First-principles data

Calculations on interstitial C near the interface of SiO2 on the polar faces of 4H-SiC (model 3) (1.9 Å into the 4H-SiC from interface 1, the Si face, (0001), of 4H-SiC against SiO2, bonded to 1 C + 2 Si at charge +2, bonded to 4 Si at charge -2) with TASK (remark: one site in one model; its depth differs with its charge; the same calculation in HSE06 missed its lab check) yield a +2/+1 CTL referenced to the 4H-SiC VBM of 0.45 eV.